Simulation summary

| compound | system | functional | remark | result |
|---|---|---|---|---|
| Si-N cleavage reaction in silicon nitride wet etching by aqueous H<sub>2</sub>F<sub>3</sub>⁻ (model cluster Si(NH<sub>2</sub>)<sub>2</sub>(OH)-NH<sub>2</sub>) | explicit solvation by 3 further H2O, 1 mol dm⁻³ etchant, by an associative mechanism | PBE0-D3(BJ)/SMD//B3LYP-D4 | this method missed its lab check | Gibbs energy of the reactant complex relative to the separated reactants (25 °C) -6.8 kJ/mol; Gibbs energy of the first transition state relative to the separated reactants (Si-F forms, 25 °C) 16.1 kJ/mol; Gibbs energy of the first intermediate relative to the separated reactants (adduct, 25 °C) -42.3 kJ/mol; Gibbs energy of the second intermediate relative to the separated reactants (adduct, 25 °C) -38.4 kJ/mol; Gibbs energy of the second transition state relative to the separated reactants (Si-N breaks, 25 °C) -23.9 kJ/mol; Gibbs energy of the product complex relative to the separated reactants (25 °C) -90.9 kJ/mol |
| NH<sub>3</sub>-mediated hydrolytic B-O cleavage of BF<sub>2</sub>-OSi(OH)<sub>3</sub> (a cluster representing borosilicate glass) in water | explicit solvation by 3 further H2O, 1 mol dm⁻³ etchant, by an associative mechanism | LC-ωPBE-D3(BJ)/SMD//B3LYP-D4 | this method missed its lab check | Gibbs energy of the reactant complex relative to the separated reactants (25 °C) 6.8 kJ/mol; Gibbs energy of the first intermediate relative to the separated reactants (adduct, 25 °C) -81.6 kJ/mol; Gibbs energy of the second transition state relative to the separated reactants (H transfer, 25 °C) -18.4 kJ/mol; Gibbs energy of the second intermediate relative to the separated reactants (adduct, 25 °C) -17.4 kJ/mol; Gibbs energy of the product complex relative to the separated reactants (25 °C) -73.9 kJ/mol |
| aqueous cleavage of the Si-As bond of SiH2(OH)-AsH2 (a cluster model of arsenic-doped silicon) by HF with H3O⁺ | with 3 extra water molecules treated explicitly, 1 mol L⁻¹ preassembled etchant, via an associative pathway | ωB97M-V/SMD//B3LYP-D4 | this method missed its lab check | Gibbs energy of the reactant complex relative to the separated reactants (25 °C) 22.7 kJ/mol; Gibbs energy of the first transition state relative to the separated reactants (Si-F forms and 3 H transfers, 25 °C) 53.1 kJ/mol; Gibbs energy of the first intermediate relative to the separated reactants (adduct, 25 °C) 11.9 kJ/mol; Gibbs energy of the second transition state relative to the separated reactants (H transfer, 25 °C) 51.2 kJ/mol; Gibbs energy of the second intermediate relative to the separated reactants (adduct, 25 °C) 15.9 kJ/mol; Gibbs energy of the third intermediate relative to the separated reactants (adduct, 25 °C) 26.8 kJ/mol |
| H<sub>3</sub>PO<sub>4</sub>-facilitated reaction of water with SiF<sub>3</sub>-H that breaks the Si–H bond in aqueous solution | explicit solvation by 3 further H2O, 1 mol dm⁻³ etchant, by an associative mechanism | ωB97M-V/C-PCM//B3LYP-D4 | this method missed its lab check | Gibbs energy of the reactant complex relative to the separated reactants (25 °C) 36.7 kJ/mol; Gibbs energy of the first transition state relative to the separated reactants (Si-O forms and H transfer, 25 °C) 55.5 kJ/mol; Gibbs energy of the intermediate relative to the separated reactants (adduct, 25 °C) 14.2 kJ/mol; Gibbs energy of the second transition state relative to the separated reactants (Si-H breaks and H transfer, 25 °C) 70.9 kJ/mol; Gibbs energy of the product complex relative to the separated reactants (25 °C) -58.7 kJ/mol |
| the aqueous cleavage of the Si-Ge bond of Si(OH)3-Ge(SiH3)3 (a cluster model of SiGe) by F⁻ | 3 further explicit waters, etchant at 1 mol/L, associative path | LC-ωPBE-D3(BJ)/SMD//B3LYP-D4 | this method missed its lab check | Gibbs energy of the reactant complex relative to the separated reactants (25 °C) 19.6 kJ/mol; Gibbs energy of the first transition state relative to the separated reactants (Si-F forms, 25 °C) 45.7 kJ/mol; Gibbs energy of the first intermediate relative to the separated reactants (adduct, 25 °C) 27.4 kJ/mol; Gibbs energy of the second transition state relative to the separated reactants (Si-Ge breaks, 25 °C) 44.4 kJ/mol; Gibbs energy of the second intermediate relative to the separated reactants (with the bond broken and a new group on the center, 25 °C) 3.8 kJ/mol; Gibbs energy of the third transition state relative to the separated reactants (H transfer, 25 °C) 25.1 kJ/mol |
| wet-etch step in which HF in water breaks the Si-Ge bond of the SiGe cluster model Si(GeH<sub>3</sub>)(OH)<sub>2</sub>-GeH<sub>3</sub> | explicit solvation by 6 further H2O, 1 mol dm⁻³ etchant, by an associative mechanism | ωB97M-V/C-PCM//B3LYP-D4 | this method missed its lab check | Gibbs energy of the reactant complex relative to the separated reactants (25 °C) 15.6 kJ/mol; Gibbs energy of the first transition state relative to the separated reactants (Si-F forms, 25 °C) 63.3 kJ/mol; Gibbs energy of the first intermediate relative to the separated reactants (adduct, 25 °C) 45.3 kJ/mol; Gibbs energy of the second transition state relative to the separated reactants (Si-Ge breaks, 25 °C) 52.1 kJ/mol; Gibbs energy of the second intermediate relative to the separated reactants (with the bond broken and a new group on the center, 25 °C) 34.1 kJ/mol; Gibbs energy of the third transition state relative to the separated reactants (H transfer, 25 °C) 39.3 kJ/mol |
| Si-O bond-breaking step in wet etching of low-k SiCOH (modeled by the Si(CH<sub>3</sub>)(OH)<sub>2</sub>-OSiH<sub>3</sub> cluster) by aqueous HF<sub>2</sub>⁻ | without additional explicit water molecules, etchant 1 mol L⁻¹, associative route | DLPNO-CCSD(T)/CBS//B3LYP-D4 plus ωB97M-V/SMD solvation | this method missed its lab check; with so few waters the separated reactants lie too high, so the etchant seems too reactive | Gibbs energy of the reactant complex relative to the separated reactants (25 °C) -4.8 kJ/mol; Gibbs energy of the first transition state relative to the separated reactants (Si-F forms, 25 °C) 38.1 kJ/mol; Gibbs energy of the intermediate relative to the separated reactants (adduct, 25 °C) 27.8 kJ/mol; Gibbs energy of the second transition state relative to the separated reactants (Si-O breaks, 25 °C) 36.9 kJ/mol; Gibbs energy of the product complex relative to the separated reactants (25 °C) -1.5 kJ/mol |
| Ge silicate Ge-O scission by H<sub>2</sub>O<sub>2</sub>(aq) (cluster model GeF<sub>3</sub>-OSi(OH)<sub>3</sub>, no O-O scission) | explicit solvation by 3 further H2O, 1 mol dm⁻³ etchant, by an associative mechanism | LC-ωPBE-D3(BJ)/SMD//B3LYP-D4 | this method missed its lab check | Gibbs energy of the reactant complex relative to the separated reactants (25 °C) 20.1 kJ/mol; Gibbs energy of the first intermediate relative to the separated reactants (adduct, 25 °C) -19.3 kJ/mol; Gibbs energy of the second transition state relative to the separated reactants (Ge-O forms, 25 °C) -3.6 kJ/mol; Gibbs energy of the second intermediate relative to the separated reactants (adduct, 25 °C) -27.1 kJ/mol; Gibbs energy of the third transition state relative to the separated reactants (2 H transfers, 25 °C) -5.6 kJ/mol; Gibbs energy of the third intermediate relative to the separated reactants (adduct, 25 °C) -15.2 kJ/mol |
| reaction in which OH⁻ cleaves the B–O bond of the borosilicate glass model fragment B(OH)<sub>2</sub>-OSi(OH)<sub>3</sub> in an aqueous medium | associative path, 1 extra explicit water, 1 M etchant | ωB97M-V/C-PCM//B3LYP-D4 | this method missed its lab check; with so few waters the separated reactants lie too high, so the etchant seems too reactive | Gibbs energy of the reactant complex relative to the separated reactants (25 °C) -59.6 kJ/mol; Gibbs energy of the first transition state relative to the separated reactants (B-O forms and 2 H transfers, 25 °C) -13.4 kJ/mol; Gibbs energy of the intermediate relative to the separated reactants (adduct, 25 °C) -68.1 kJ/mol; Gibbs energy of the second transition state relative to the separated reactants (B-O breaks, 25 °C) -16.6 kJ/mol; Gibbs energy of the product complex relative to the separated reactants (25 °C) -65.2 kJ/mol |
| solution-phase (water) cleavage of Si-H in cluster SiH(GeH<sub>3</sub>)<sub>2</sub>-H representing SiGe, by HF accompanied by H<sub>3</sub>O⁺ | with 3 extra waters treated explicitly, 1 mol L⁻¹ preassembled etchant, direct pathway involving no adduct | PBE0-D3(BJ)/SMD//B3LYP-D4 | this method missed its lab check | Gibbs energy of the reactant complex relative to the separated reactants (25 °C) 26.5 kJ/mol; Gibbs energy of the transition state relative to the separated reactants (Si-F forms, Si-H breaks and 3 H transfers, 25 °C) 97.5 kJ/mol; Gibbs energy of the product complex relative to the separated reactants (25 °C) -21.2 kJ/mol |
| aqueous cleavage of the Si-Si bond of SiF-Si at a corner of a ten-atom cage cut from silicon and capped with H, as on a (111) face (a cluster model of silicon) by acid hydrolysis with H3O⁺ | explicit solvation by 3 further H2O, 1 mol dm⁻³ etchant, by an associative mechanism | ωB97M-V/C-PCM//B3LYP-D4 | this method missed its lab check; a structure keeps a stray imaginary mode; probably too high, as the hydronium must stay beside the bond | Gibbs energy of the reactant complex relative to the separated reactants (25 °C) 44.2 kJ/mol |
| aqueous scission of the germanium–silicon bond in Ge(SiH<sub>3</sub>)<sub>2</sub>(OH)-SiH<sub>3</sub> (a molecular model for SiGe) by HF in the presence of H<sub>3</sub>O⁺ | with 3 extra waters treated explicitly, 1 mol L⁻¹ preassembled etchant, direct pathway involving no adduct | ωB97M-V/C-PCM//B3LYP-D4 | this method missed its lab check | Gibbs energy of the reactant complex relative to the separated reactants (25 °C) 14.1 kJ/mol; Gibbs energy of the transition state relative to the separated reactants (Ge-F forms, Ge-Si breaks and 2 H transfers, 25 °C) 171.1 kJ/mol; Gibbs energy of the product complex relative to the separated reactants (25 °C) -12.5 kJ/mol |